Computed values

intermediate in the gas-phase formation of Zr(CH3)F3 and Al(CH3)2F from ZrF4 and Al(CH3)3 via ligand exchange, on the singlet surface, new bonds made with the old ones still present | PBE0-D3(BJ)//ωB97X-D3(BJ) (remark: not checked against measurements) | enthalpy relative to the separated reactants at 298 K -85.7 kJ/mol
an intermediate of the gas-phase silylation Rh(CH2CHCH2)(CO)2 + SiH4 → Rh(SiH3)(CO)2 + CH3CHCH2, singlet, whose only reacting bonds are the old Rh-C and the new Rh-Si | PW6B95-D3(BJ)//ωB97X-D3(BJ) (remark: not checked against measurements) | enthalpy relative to the separated reactants at 298 K -4.0 kJ/mol
the product complex of the gas-phase ligand exchange Al(CH3)3 + Si2H6 → AlH(CH3)2 + CH3SiH2SiH3, singlet | PW6B95-D3(BJ)//ωB97X-D3(BJ) (remark: not checked against measurements) | enthalpy relative to the separated reactants at 298 K -27.1 kJ/mol
intermediate of the gas-phase ligand exchange MoH2Cp2 + AlH3 → MoH3Cp + AlH2Cp, on the singlet surface, new bonds made with the old ones still present | PW6B95-D3(BJ)//ωB97X-D3(BJ) (remark: not checked against measurements) | enthalpy relative to the separated reactants at 298 K 6.7 kJ/mol
intermediate in the gas-phase formation of MoClF5 and TiCl3F from MoF6 and TiCl4 via ligand exchange, on the singlet surface, new bonds made with the old ones still present | ωB97M-V//ωB97X-D3(BJ) (remark: not checked against measurements) | enthalpy relative to the separated reactants at 298 K 38.3 kJ/mol
initial complex formed between HfI4 and N2H4 in the gas phase before protolytic cleavage to Hf(NH2NH)I3 and HI, 2S+1 = 1 | r2SCAN-D4//ωB97X-D3(BJ) (remark: not checked against measurements) | enthalpy relative to the separated reactants at 298 K -106.1 kJ/mol
reactant complex (RC) for gas-phase formation of MoH(OB(OSiH3)2)(CO)5 from Mo(CO)5 and B(OH)(OSiH3)2, singlet; second reactant: a molecular model of boron's hydroxyl; surface modeled: silica | ωB97M-V//ωB97X-D3(BJ) (remark: not checked against measurements) | enthalpy relative to the separated reactants at 298 K -72.9 kJ/mol
the product complex of the gas-phase abstraction PtF6 + CH3 → PtF5 + CH3F, doublet | r2SCAN-D4//ωB97X-D3(BJ) (remark: not checked against measurements; strong spin-orbit coupling is left out) | enthalpy relative to the separated reactants at 298 K -303.0 kJ/mol
product complex of the gas-phase ligand exchange Rh(acac)(cod) + Zn(C2H5)2 → Rh(C2H5)(cod) + Zn(C2H5)(acac), singlet; acac: acetylacetonate, cod: 1,5-cyclooctadiene | r2SCAN-D4//ωB97X-D3(BJ) (remark: not checked against measurements) | enthalpy relative to the separated reactants at 298 K -80.0 kJ/mol
intermediate in the gas-phase formation of ZnHCl and Al(CH3)2Cl from ZnCl2 and AlH(CH3)2 via ligand exchange, on the singlet surface, new bonds made with the old ones still present | r2SCAN-D4//ωB97X-D3(BJ) (remark: not checked against measurements) | enthalpy relative to the separated reactants at 298 K -141.4 kJ/mol
pre-reaction complex of the gas-phase ligand exchange NbCl5 + SiH3N(CH3)2 → Nb(N(CH3)2)Cl4 + SiH3Cl, 2S+1 = 1 | r2SCAN-D4//ωB97X-D3(BJ) (remark: not checked against measurements) | enthalpy relative to the separated reactants at 298 K -66.0 kJ/mol
reactant complex for HfI4 + cyclo[OSiH2OSiH2] → Hf(OSiH2OSiH2I)I3 in the gas phase, singlet; second reactant: a molecular model of a siloxane ring of two Si; surface modeled: silica | PBE0-D3(BJ)//ωB97X-D3(BJ) (remark: not checked against measurements) | enthalpy relative to the separated reactants at 298 K -87.3 kJ/mol
product complex (PC) of SiCl3(CH2CH2CH3)(g) + Si(O)(OSiH3)3(g) → SiCl3(CH2CH2CH2)(g) + Si(OH)(OSiH3)3(g), doublet; second reactant: a molecular model of a non-bridging oxygen, which is an Si-O radical; surface modeled: silica | r2SCAN-D4//ωB97X-D3(BJ) (remark: not checked against measurements) | enthalpy relative to the separated reactants at 298 K -114.9 kJ/mol
reactant complex of the gas-phase ligand exchange ScCp2Cl + BH3 → ScHCp2 + BH2Cl, 2S+1 = 1 | r2SCAN-D4//ωB97X-D3(BJ) (remark: not checked against measurements) | enthalpy relative to the separated reactants at 298 K -77.7 kJ/mol
product complex for the gas-phase ligand-exchange reaction RhCl(PF3)2 + Al(CH3)3 → Rh(CH3)(PF3)2 + Al(CH3)2Cl, 2S+1 = 1 | ωB97M-V//ωB97X-D3(BJ) (remark: not checked against measurements) | enthalpy relative to the separated reactants at 298 K -184.4 kJ/mol
intermediate of the gas-phase ligand exchange Cu(Me-amd) + AlH3 → CuH + AlH2(Me-amd), singlet, with both the old and the new bonds; Me-amd: N,N'-dimethylacetamidinate | PBE0-D3(BJ)//ωB97X-D3(BJ) (remark: not checked against measurements) | enthalpy relative to the separated reactants at 298 K -293.0 kJ/mol
reactant complex (RC) for gas-phase formation of MoO(OSiCl(OSiH3)2)Cl3 from MoOCl4 and Si(O)(OSiH3)2, singlet; second reactant: a molecular model of a silanone, which is an Si=O; surface modeled: silica | r2SCAN-D4//ωB97X-D3(BJ) (remark: not checked against measurements) | enthalpy relative to the separated reactants at 298 K -67.4 kJ/mol
product complex in the VOCl2 + SiH3Cl abstraction channel of the gas-phase VOCl3 + SiH3 reaction, spin multiplicity 2 | PBE0-D3(BJ)//ωB97X-D3(BJ) (remark: not checked against measurements) | enthalpy relative to the separated reactants at 298 K -206.4 kJ/mol
reactant complex of the gas-phase abstraction CuCl + CH3 → Cu + CH3Cl, spin multiplicity 2 | r2SCAN-D4//ωB97X-D3(BJ) (remark: not checked against measurements) | enthalpy relative to the separated reactants at 298 K -147.9 kJ/mol
intermediate in the gas-phase formation of NbHF4 and AlH2F from NbF5 and AlH3 via ligand exchange, on the singlet surface, new bonds made with the old ones still present | PW6B95-D3(BJ)//ωB97X-D3(BJ) (remark: not checked against measurements) | enthalpy relative to the separated reactants at 298 K -125.3 kJ/mol
reactant complex of the gas-phase oxidative addition Rh(C2H4)(acac) + SiH2Cl2 → RhH(SiHCl2)(C2H4)(acac), singlet; acac: acetylacetonate | r2SCAN-D4//ωB97X-D3(BJ) (remark: not checked against measurements) | enthalpy relative to the separated reactants at 298 K -83.3 kJ/mol
product complex for the gas-phase ligand-exchange reaction NbF5 + SiH2Cl2 → NbClF4 + SiH2ClF, 2S+1 = 1 | PBE0-D3(BJ)//ωB97X-D3(BJ) (remark: not checked against measurements) | enthalpy relative to the separated reactants at 298 K -36.0 kJ/mol
an intermediate of the gas-phase ligand exchange TiI4 + BH3 → TiHI3 + BH2I, singlet, with both the old and the new bonds | PBE0-D3(BJ)//ωB97X-D3(BJ) (remark: not checked against measurements) | enthalpy relative to the separated reactants at 298 K -88.9 kJ/mol
reactant complex of the gas-phase ligand exchange SiH3N(CH3)2 + Al(CH3)3 → SiH2(CH3)(N(CH3)2) + AlH(CH3)2, 2S+1 = 1 | PBE0-D3(BJ)//ωB97X-D3(BJ) (remark: not checked against measurements) | enthalpy relative to the separated reactants at 298 K -91.1 kJ/mol
precursor complex in the gas-phase ligand metathesis of Al(C2H5)3 with SiH2Cl2 giving Al(C2H5)2Cl and SiH2ClCH2CH3, 2S+1 = 1 | PW6B95-D3(BJ)//ωB97X-D3(BJ) (remark: not checked against measurements) | enthalpy relative to the separated reactants at 298 K -28.9 kJ/mol
the reactant complex of the gas-phase reaction MoOF4 + SiH(OSiH3)3 → MoH(O)F3 + SiF(OSiH3)3, singlet; second reactant: a molecular model of a hydride; surface modeled: silica | r2SCAN-D4//ωB97X-D3(BJ) (remark: not checked against measurements) | enthalpy relative to the separated reactants at 298 K -54.2 kJ/mol
intermediate of the gas-phase reaction Hf(CH3O)3Cp + cyclo[OSiH2OSiH2] → Hf(OSiH2OSiH2OCH3)(CH3O)2Cp, singlet, with both the old and the new bonds; second reactant: a molecular model of a siloxane ring of two Si; surface modeled: silica | PW6B95-D3(BJ)//ωB97X-D3(BJ) (remark: not checked against measurements) | enthalpy relative to the separated reactants at 298 K -109.8 kJ/mol
product complex in the NbI4 + CH3I abstraction channel of the gas-phase NbI5 + CH3 reaction, spin multiplicity 2 | PW6B95-D3(BJ)//ωB97X-D3(BJ) (remark: not checked against measurements) | enthalpy relative to the separated reactants at 298 K -135.3 kJ/mol
the reactant complex of the gas-phase ligand exchange Rh(CH2CHCH2)3 + AlH(CH3)2 → RhH(CH2CHCH2)2 + Al(CH2CHCH2)(CH3)2, singlet | r2SCAN-D4//ωB97X-D3(BJ) (remark: not checked against measurements) | enthalpy relative to the separated reactants at 298 K -39.3 kJ/mol
precursor complex for the gas-phase MoOCl4 + SiH2 → MoO(SiH2Cl)Cl3 insertion, 2S+1 = 1 | ωB97M-V//ωB97X-D3(BJ) (remark: not checked against measurements) | enthalpy relative to the separated reactants at 298 K -85.3 kJ/mol
precursor complex in the gas-phase ligand metathesis of SiH3N(CH3)2 with BCl3 giving SiH2ClN(CH3)2 and BHCl2, 2S+1 = 1 | r2SCAN-D4//ωB97X-D3(BJ) (remark: not checked against measurements) | enthalpy relative to the separated reactants at 298 K -94.4 kJ/mol
reactant complex of the gas-phase ligand exchange Co(acac)2 + BH3 → CoH(acac) + BH2OC(CH3)(CHC(CH3)(O)), quartet; acac: acetylacetonate | ωB97M-V//ωB97X-D3(BJ) (remark: not checked against measurements) | enthalpy relative to the separated reactants at 298 K -88.7 kJ/mol